DFT results

PBE0-D3(BJ)//ωB97X-D3(BJ) run on the gas-phase dissociative ionization e⁻ + TaCl3Br → TaCl2Br + Cl⁺ + 2 e⁻ (remark: not checked against measurements; a ground state's spin is unsure) finished: thermodynamic threshold (T = 0 K) = 17.43 eV
ωB97M-V//ωB97X-D3(BJ) run on gas-phase ion-pair formation e⁻ + SiCpCl → SiCp⁺ + Cl⁻ + e⁻ (remark: not checked against measurements) finished: thermodynamic threshold (T = 0 K) = 5.81 eV
r2SCAN-D4//ωB97X-D3(BJ) run on gas-phase ion-pair formation e⁻ + Hguan → CH3CHNC(N(CH3)2)NHCH(CH3)2⁺ + CH3⁻ + e⁻, parent molecule: N,N'-diisopropyl-N'',N''-dimethylguanidine (remark: not checked against measurements) finished: thermodynamic threshold (T = 0 K) = 7.72 eV
PBE0-D3(BJ)//ωB97X-D3(BJ) run on the gas-phase ion-pair formation e⁻ + TiCp(NH2)2 → TiCp(NH2)⁺ + NH2⁻ + e⁻ (remark: not checked against measurements) finished: thermodynamic threshold (T = 0 K) = 9.21 eV
PBE0-D3(BJ)//ωB97X-D3(BJ) run on polar dissociation of an isolated MoCl(CO)₃ molecule to MoCl(CO)₂⁻ and CO⁺ by electron impact (remark: not checked against measurements) finished: thermodynamic threshold (T = 0 K) = 13.52 eV
r2SCAN-D4//ωB97X-D3(BJ) run on polar dissociation of an isolated SnF₄(C₂H₄) molecule to SnF₄⁻ and C₂H₄⁺ by electron impact (remark: not checked against measurements) finished: thermodynamic threshold (T = 0 K) = 8.04 eV
B2GP-PLYP-D3(BJ)//ωB97X-D3(BJ) run on gas-phase dissociative electron attachment e⁻ + n-C3F7 → C3F6 + F⁻, parent molecule: heptafluoropropyl radical (remark: not checked against measurements) finished: thermodynamic threshold (T = 0 K) = -0.87 eV
PBE0-D3(BJ)//ωB97X-D3(BJ) run on the gas-phase dissociative electron attachment e⁻ + CHClBr2 → CClBr2⁻ + H (remark: not checked against measurements) finished: thermodynamic threshold (T = 0 K) = 1.71 eV
B2GP-PLYP-D3(BJ)//ωB97X-D3(BJ) run on gas-phase dissociative ionization e⁻ + HfCpCl3 → HfCl3 + Cp⁺ + 2 e⁻ (remark: not checked against measurements) finished: thermodynamic threshold (T = 0 K) = 12.88 eV
r2SCAN-D4//ωB97X-D3(BJ) run on gas-phase ion-pair formation e⁻ + SiF2(NEtMe) → SiF(NEtMe)⁺ + F⁻ + e⁻ (remark: not checked against measurements) finished: thermodynamic threshold (T = 0 K) = 9.94 eV
B2GP-PLYP-D3(BJ)//ωB97X-D3(BJ) run on gas-phase dissociative electron attachment e⁻ + SiH3Ph → SiH3⁻ + Ph (remark: not checked against measurements) finished: thermodynamic threshold (T = 0 K) = 2.92 eV
PBE0-D3(BJ)//ωB97X-D3(BJ) run on dissociation of an isolated As(O)H₂ molecule into As(O)H and H⁻ upon capture of a free electron (remark: not checked against measurements) finished: thermodynamic threshold (T = 0 K) = 1.20 eV